DFT results

hybrid DFT (HSE06) run on Pb₂SnBr₆ (R-3m, rhombohedral), at 4 GPa finished: computed band gap = 2.64 eV
r2SCAN+SOC run on CsSrTlCl6 (P312) finished: computed band gap = 3.07 eV
evGW0@r2SCAN run on Li₄AgCl₅ (R3m, rhombohedral), -2% uniaxial strain along [1-100] finished: computed band gap = 5.48 eV
DFT (PBEsol) run on Mn5Ge (P-3m1) finished: computed band gap = 0.00 eV